RbVI3 (P63/mmc) by HSE06 (remark: not the ground state) => net magnetic moment 0.60 μB per atom
Al$_{2}$CaC$_{2}$ (P-3m1, trigonal) by LDA => mean electron effective mass 0.38 electron masses